Calculated properties

SevenNet-0 (machine-learned potential) run on CoMnZrGe (No. 216), ε_biax = +1.5% in the (001) plane (remark: without LO-TO splitting) finished: highest zone-center phonon = 213 cm-1
SevenNet-l3i5 (machine-learned potential) run on IrNb8 (No. 139) (remark: without LO-TO splitting) finished: highest zone-center phonon = 189 cm-1
rVV10 run on TiMo3Se2Te6 (P3m1), -2% uniaxial strain along [1-100] (remark: without LO-TO splitting) finished: highest zone-center phonon = 302 cm-1
DFT (PBEsol) run on purple plague (AuAl2) (Fm-3m), -1.5% biaxial strain in the (111) plane (remark: without LO-TO splitting) finished: highest zone-center phonon = 276 cm-1
SOGGA run on RbIrS2 (R-3m) (remark: without LO-TO splitting) finished: highest zone-center phonon = 346 cm-1
PET-OMAD-S (machine-learned potential) run on Pt2SSe (No. 115), uniaxial strain ε = -2% along [110] (remark: without LO-TO splitting) finished: highest zone-center phonon = 419 cm-1
DFT (PBEsol) run on Ta2Li2SeS3 (No. 156), +1.5% strain along [1-100], no Poisson relaxation (remark: without LO-TO splitting) finished: highest zone-center phonon = 444 cm-1
DFT (PBEsol) run on TiSc2N3 (No. 139) (remark: without LO-TO splitting) finished: highest zone-center phonon = 623 cm-1
DFT (r2SCAN) run on InLi2BS4 (No. 82) (remark: without LO-TO splitting) finished: highest zone-center phonon = 614 cm-1
DFT (PBEsol) run on Zr2TiAg (P4/mmm), on the lattice of Zr2TiCu (remark: without LO-TO splitting) finished: highest zone-center phonon = 286 cm-1
DFT (r2SCAN) run on Y3Sc5N8 (No. 99) (remark: without LO-TO splitting) finished: highest zone-center phonon = 631 cm-1
DFT (r2SCAN) run on In4N2PSb (P3m1) (remark: without LO-TO splitting) finished: highest zone-center phonon = 500 cm-1